First-principles data

With r2SCAN meta-GGA, we obtain for Cd2PaVO6 (R3, No. 146) an other spins edge below the valence band top of 2.48 eV and an other spins edge above the conduction band bottom of 0.14 eV.
Calculations on Rb2La2PuO6 (C2/m, No. 12) with r2SCAN+U yield an other spins edge below the valence band top of 1.16 eV and an other spins edge above the conduction band bottom of 1.00 eV.
Calculations on Mg30MnCrO32 (P4/mmm, No. 123) with r2SCAN+U yield an other spins edge below the valence band top of 3.86 eV and an other spins edge above the conduction band bottom of 0.16 eV.
With r2SCAN+U, we obtain for Ce2SCl4 (C2/c, No. 15) an other spins edge below the valence band top of 1.00 eV and an other spins edge above the conduction band bottom of 0.73 eV.
Calculations on RbLiHgF6 (P312) with r2SCAN meta-GGA yield an other spins edge below the valence band top of 0.69 eV and an other spins edge above the conduction band bottom of 4.42 eV.
With r2SCAN+rVV10, we obtain for NpSn2Cl8 (C2/m, No. 12) an other spins edge below the valence band top of 0.31 eV and an other spins edge above the conduction band bottom of 0.59 eV.
With r2SCAN+U, we obtain for BaFePuO6 (P-31c, No. 163) an other spins edge below the valence band top of 0.33 eV and an other spins edge above the conduction band bottom of 0.20 eV.
Calculations on C26H18Br2Cl2CuN4O6S2 (P-1, No. 2) with r2SCAN+rVV10 yield an other spins edge below the valence band top of 0.03 eV and an other spins edge above the conduction band bottom of 0.64 eV.
Calculations on KCrSn2Cl8 (P-1, No. 2) with r2SCAN+U+rVV10 yield an other spins edge below the valence band top of 0.00 eV and an other spins edge above the conduction band bottom of 1.09 eV.
With r2SCAN+rVV10, we obtain for Rb2La2PaS6 (C2/m, No. 12) an other spins edge below the valence band top of 2.29 eV and an other spins edge above the conduction band bottom of 0.08 eV.
Calculations on Fe2ScSnO6 (P1, No. 1) with r2SCAN+U yield an other spins edge below the valence band top of 1.03 eV and an other spins edge above the conduction band bottom of 1.22 eV.
Calculations on C32H22CuN8O4S4 (P1, No. 1) with r2SCAN+rVV10 yield an other spins edge below the valence band top of 0.23 eV and an other spins edge above the conduction band bottom of 0.10 eV.
Calculations on KGdThTe6 (Amm2, No. 38) with r2SCAN+rVV10 yield an other spins edge below the valence band top of 0.02 eV and an other spins edge above the conduction band bottom of 0.03 eV.
Calculations on Cs2PaNp3O12 (P-1, No. 2) with r2SCAN+U yield an other spins edge below the valence band top of 0.81 eV and an other spins edge above the conduction band bottom of 0.04 eV.
Calculations on C18H20MnN4O6S2 (P-1, No. 2) with r2SCAN+rVV10 yield an other spins edge below the valence band top of 1.55 eV and an other spins edge above the conduction band bottom of 0.04 eV.
With r2SCAN+rVV10, we obtain for C18H18N8NiO2 (P-1, No. 2) an other spins edge below the valence band top of 0.38 eV and an other spins edge above the conduction band bottom of 0.02 eV.
Calculations on CaFePuO6 (P-31c, No. 163) with r2SCAN+U yield an other spins edge below the valence band top of 0.32 eV and an other spins edge above the conduction band bottom of 0.21 eV.
Calculations on C10H8AgCuN5O8 (P-1) with r2SCAN+rVV10 yield an other spins edge below the valence band top of 0.21 eV and an other spins edge above the conduction band bottom of 0.20 eV.
Calculations on CuMn2O5 (C2/c, No. 15) with r2SCAN+U yield an other spins edge below the valence band top of 0.19 eV and an other spins edge above the conduction band bottom of 1.33 eV.
Calculations on KBePuSe3 (P2_1/m, No. 11) with r2SCAN+rVV10 yield an other spins edge below the valence band top of 1.24 eV and an other spins edge above the conduction band bottom of 1.14 eV.
Calculations on C12H8Br2CoN4 (Pnnm, No. 58) with r2SCAN+rVV10 yield an other spins edge below the valence band top of 0.01 eV and an other spins edge above the conduction band bottom of 0.42 eV.
Calculations on VMoSe4 (P-6m2, No. 187) with r2SCAN+rVV10 yield an other spins edge below the valence band top of 0.01 eV and an other spins edge above the conduction band bottom of 0.04 eV.
With r2SCAN+U, we obtain for InMoO4 (Cmmm) an other spins edge below the valence band top of 0.98 eV and an other spins edge above the conduction band bottom of 0.55 eV.
Calculations on Mg2Cr2O7 (P-1, No. 2) with r2SCAN+U yield an other spins edge below the valence band top of 1.54 eV and an other spins edge above the conduction band bottom of 0.16 eV.
Calculations on CuNiCoF6 (C2/c) with r2SCAN+U yield an other spins edge below the valence band top of 0.32 eV and an other spins edge above the conduction band bottom of 2.57 eV.
Calculations on Pb2EuAl3O8 (Pn-3m, No. 224) with r2SCAN meta-GGA yield an other spins edge below the valence band top of 0.30 eV and an other spins edge above the conduction band bottom of 2.53 eV.
Calculations on K2EuWO4(PO4) (Ibca, No. 73) with r2SCAN meta-GGA yield an other spins edge below the valence band top of 0.36 eV and an other spins edge above the conduction band bottom of 3.81 eV.
Calculations on Ni3Mo2O8(SeO3) (P-1, No. 2) with r2SCAN+U yield an other spins edge below the valence band top of 0.29 eV and an other spins edge above the conduction band bottom of 0.10 eV.
With r2SCAN meta-GGA, we obtain for NaAgIrF6 (P-31c) an other spins edge below the valence band top of 0.18 eV and an other spins edge above the conduction band bottom of 2.33 eV.
With r2SCAN meta-GGA, we obtain for RbEuO2 (R-3m) an other spins edge below the valence band top of 1.43 eV and an other spins edge above the conduction band bottom of 2.80 eV.
With r2SCAN meta-GGA, we obtain for Ba4Cr2TaS9 (P321, No. 150) an other spins edge below the valence band top of 1.36 eV and an other spins edge above the conduction band bottom of 0.04 eV.
With r2SCAN+U, we obtain for Mg2Mn3O8 (R3m, No. 160) an other spins edge below the valence band top of 0.32 eV and an other spins edge above the conduction band bottom of 0.60 eV.